| Formula | Space group | System | Functional | Result |
|---|---|---|---|---|
| triclinic SnV3O8 | P1, no. 1 | - | hybrid DFT (HSE06) | computed minimum vertical gap between the valence and conduction bands 2.37 eV; computed E_g (with SOC) 2.25 eV |
| Ca6PtAs2 | P-62m | - | r2SCAN+rVV10 | average Ca Bader charge 1.30 e; average Pt Bader charge -3.38 e; average As Bader charge -2.20 e |
| Zr4SnSe8 | R-3m | - | r2SCAN+rVV10 | d_NN(Zr–Se) 2.69 Å; d_NN(Sn–Se) 2.88 Å |
| tetragonal Li2EuGeSe4 | I-42m, no. 121 | - | DFT (r2SCAN) | linear pressure coefficient of E_g -30.6 meV/GPa; computed volume deformation potential of the band gap a_V 1.14 eV; computed a_V (lowest direct gap) 1.06 eV; slope of ln(magnetic moment) vs. ln(volume) 0.02; B 37.2 GPa |
| orthorhombic Ba2Ir2In | Immm, no. 71 | - | DFT (r2SCAN) | mean ε2 over 800–2500 nm (interband only, no Drude term) 21 |
| monoclinic Ni6Al3Si | P21/m, no. 11 | - | DFT (r2SCAN) | mean atomic volume 11 Å3/atom |
| monoclinic PdGa2Sn | P21/m, no. 11 | - | DFT (r2SCAN) | average Pd Bader charge -0.79 e; average Ga Bader charge 0.20 e; average Sn Bader charge 0.40 e |
| hexagonal YScPd4Al2 | P-6m2, no. 187 | - | DFT (r2SCAN) | ρλ along the worst axis 19.2 ×10⁻¹⁶ Ω m² |
| cubic Ta4Fe2N | Fd-3m, no. 227 | - | r2SCAN + spin-orbit coupling | orbital moment of Fe for a-axis magnetisation 0.067 Bohr magnetons |
| monoclinic Tl3YSn2Se6 | C2/m, no. 12 | 119Sn Mössbauer spectrum | r2SCAN+rVV10 | isomeric shift of Sn referred to CaSnO3 or SnO2 2.69 mm/s; Sn Mössbauer ΔE_Q -0.02 mm/s; electric field gradient V_zz at Sn 0.199 ×10²¹ V/m²; tin electric field gradient (EFG) asymmetry parameter 0.24 |
| cubic Co8RhS8 | Fm-3m, no. 225 | - | DFT (r2SCAN) | interband ε_2 at 0.5 eV 53; interband ε_2 at 0.75 eV 37; interband ε_2 at 1 eV 37; interband ε_2 at 1.25 eV 29; interband ε_2 at 1.5 eV 23; interband ε_2 at 2 eV 26 |
| tetragonal Y2RhAu | P4/mmm, no. 123 | - | DFT (r2SCAN) | PDOS(E_F) of yttrium 4d orbitals per eV per atom of Y 0.53; PDOS(E_F) of rhodium 4d orbitals per eV per atom of Rh 0.48; PDOS(E_F) of gold 5d orbitals per eV per atom of Au 0.082 |